First-principles data

Task: estimate the r²SCAN result for Sc3Pd4Sn (space group P4/mmm).
Answer: interband imaginary permittivity ε″ at 3 eV 7.8 and interband imaginary permittivity ε″ at 5 eV 12

Task: estimate the r²SCAN result for K3Lu(PO4)2 (space group P21/m).
Answer: elastic tensor component C44 44.0 GPa, elastic tensor component C55 30.5 GPa, elastic tensor component C66 28.0 GPa, elastic tensor component C15 -1.8 GPa, elastic tensor component C25 11.2 GPa and elastic tensor component C35 -3.8 GPa

Q: What does r²SCAN give for Hf2Pd4Au3 (space group C2/m)?
A: The interband imaginary permittivity ε″ at 0.5 eV is 56, the interband imaginary permittivity ε″ at 0.75 eV is 27, the interband imaginary permittivity ε″ at 1 eV is 18, the interband imaginary permittivity ε″ at 1.25 eV is 18, the interband imaginary permittivity ε″ at 1.5 eV is 16 and the interband imaginary permittivity ε″ at 2 eV is 20.

Task: estimate the r²SCAN result for Sr2MnPd4Ge3 (space group P-4m2).
Answer: average QTAIM charge of Sr 1.41 e, average QTAIM charge of Mn 0.69 e, average QTAIM charge of Pd -0.79 e and average QTAIM charge of Ge -0.11 e

Q: What does HSE give for CuFeCr2O7 (space group P1)?
A: The calculated Eg is 1.78 eV.

Task: estimate the r²SCAN result for Sr5Mg3 (space group P4/mmm).
Answer: average QTAIM charge of Sr 0.96 e and average QTAIM charge of Mg -1.59 e

Q: What does HSE give for Ca7VN6 (space group Pbcn)?
A: The maximum magnitude of the atomic-sphere moment μ(V) is 0.20 μB.

Task: estimate the r²SCAN result for Sc5AgGa4 (space group P4/mmm).
Answer: interband imaginary permittivity ε″ at 3 eV 13 and interband imaginary permittivity ε″ at 5 eV 8.9

Q: What does r²SCAN give for TiAl (titanium monoaluminide) (space group Pmma)?
A: The mean atoms-in-molecules (AIM) basin volume for Ti is 13.2 Å3 and the mean atoms-in-molecules (AIM) basin volume for Al is 19.1 Å3.

Task: estimate the HSE result for Fr(NH3)NH2 (space group Pnma).
Answer: calculated Eg 3.46 eV

Q: What does r2SCAN+rVV10 shifted to the HSE06 gap give for Rb2Ce2MgS6 (space group C2/m)?
A: The calculated absorption onset energy minus bandgap is 0.12 eV, the photon energy at which the direct absorption coefficient reaches 10 μm⁻¹ is 2.74 eV, the direct absorption coefficient at 589 nm is 0.00 per μm and the η_max of an ideal 0.5 μm thick solar cell (direct transitions only) is 9.6 %.

Task: estimate the r²SCAN result for Ca3Ni3Ge (space group Cmcm).
Answer: Ni 3d orbital occupancy per atom 9.0, nickel 3d band centre (filled states only, Fermi level at zero) -1.70 eV, Ge 4s orbital occupancy per atom 1.7, germanium 4s band centre (filled states only, Fermi level at zero) -8.92 eV, Ge 4p orbital occupancy per atom 3.6 and germanium 4p band centre (filled states only, Fermi level at zero) -3.09 eV

Q: What does r²SCAN give for Sc2SbSe (space group P4/mmm) (remark: metallic, and in good metals electrons carry most of the heat)?
A: The electronic heat conductivity λe at room temperature by the Wiedemann–Franz–Lorenz law is 21 W m⁻¹ K⁻¹, the K/μ is 1.62, the speed of longitudinal sound waves is 5.18 km/s, the shear wave velocity is 3.01 km/s, the average sound velocity is 3.34 km/s, the Debye temperature TD is 349 K and the amorphous limit of the lattice thermal conductivity is 0.77 W m⁻¹ K⁻¹.

Task: estimate the r²SCAN result for La2(SeO3)3 (lanthanum(III) selenite) (space group Pnma).
Answer: m*h,b 1.2 mₑ, hole effective mass along a 5.6 mₑ and c-axis hole mass mh,c 9.6 mₑ

Task: estimate the r²SCAN result for Sc3Zr2Bi3 (space group P63/mcm).
Answer: density of states at the Fermi level with spin-orbit coupling 0.46 per eV per atom

Task: estimate the r²SCAN result for Sc2AgGa3 (space group Fmmm).
Answer: shortest Ga–Ga bond length 2.50 Å, nearest-neighbour bond length d(Ag–Ga) 2.55 Å, nearest-neighbour bond length d(Sc–Ga) 2.99 Å and nearest-neighbour bond length d(Sc–Ag) 3.00 Å

Task: estimate the r2SCAN+rVV10 result for Tl3TeCl7 (space group Cm).
Answer: mh* (DOS) 3.8 mₑ, effective density of states in the valence band at room temperature 1.9e+20 cm^-3 and valence-band separation Ev1 − Ev2 0.01 eV

Q: What does r²SCAN give for NaZrS2 (space group R-3m)?
A: The 450 nm reflectance is 26 %, the 550 nm reflectance is 13 %, the 633 nm reflectance is 7 % and the 650 nm reflectance is 7 %.

Task: estimate the r2SCAN+rVV10 result for Ba2CuO2I2 (space group I4/mmm).
Answer: basal-plane hole effective mass 0.88 mₑ and c-axis hole mass mh,c 1.9 mₑ

Task: estimate the r²SCAN result for Li3RhH4 (space group Cmcm).
Answer: average QTAIM charge of Li 0.88 e, average QTAIM charge of Rh -0.54 e and average QTAIM charge of H -0.52 e

Task: estimate the r2SCAN + spin-orbit coupling result for Sc3VO7 (space group C2221).
Answer: valence-band spin splitting 0.00 meV and SOC-induced conduction-band spin splitting 0.00 meV

Task: estimate the r²SCAN result for Sr2BiNbO6 (space group Pn-3).
Answer: volume 14.9 A^3/atom

Q: What does r²SCAN give for La2Cu7Zn2Al (space group P2/m)?
A: The heat of formation is -0.26 eV atom⁻¹.

Task: estimate the r²SCAN result for TiCo4Zn3 (space group I4/mmm).
Answer: mean atoms-in-molecules (AIM) basin volume for Ti 9.4 Å3, mean atoms-in-molecules (AIM) basin volume for Co 13.0 Å3 and mean atoms-in-molecules (AIM) basin volume for Zn 11.8 Å3

Task: estimate the r²SCAN result for Cr3NiRh4 (space group I4/mmm).
Answer: shear elastic modulus 113 GPa, Young modulus 283 GPa, Poisson's ratio 0.26, crystal density 9.88 g/cc, bulk modulus B 195 GPa and universal elastic anisotropy (AU) 0.76

Task: estimate the r2SCAN+U result for Sr2Ti2O5 (space group Cmmm).
Answer: abs(CQ) for Ti 18.2 MHz and highest NQR transition frequency for Ti 3.56 MHz

Q: What does r2SCAN + spin-orbit coupling give for CsNaSn2Br6 (space group R3)?
A: The SOC-corrected r2SCAN band gap is 1.76 eV.

Q: What does r2SCAN+rVV10 give for Fr2UTe4 (space group I4/mmm)?
A: The main component Vzz of the EFG tensor at Fr is 0.07 ×10²¹ V/m² and the EFG asymmetry (Fr) is 0.00.

Task: estimate the r²SCAN result for Sr2MgPt2Al (space group Ibam).
Answer: 450 nm reflectance 48 %, 550 nm reflectance 64 %, 633 nm reflectance 68 % and 650 nm reflectance 67 %

Q: What does r²SCAN give for MgZn2Ga2 (space group I4/mmm)?
A: The Zn 3d contribution to N(EF) in states per eV per Zn atom is 0.011, the Ga 4s contribution to N(EF) in states per eV per Ga atom is 0.036 and the Ga 4p contribution to N(EF) in states per eV per Ga atom is 0.40.

Q: What does r²SCAN give for Ti4Mo3Cu (space group Pmmm)?
A: The Ti 3d contribution to N(EF) in states per eV per Ti atom is 0.86, the Mo 4d contribution to N(EF) in states per eV per Mo atom is 1.02 and the Cu 3d contribution to N(EF) in states per eV per Cu atom is 0.13.

Q: What does r²SCAN give for Cu2Si (space group Immm)?
A: The elastic tensor component C44 is 85.9 GPa, the elastic tensor component C55 is 55.1 GPa and the elastic tensor component C66 is 26.1 GPa.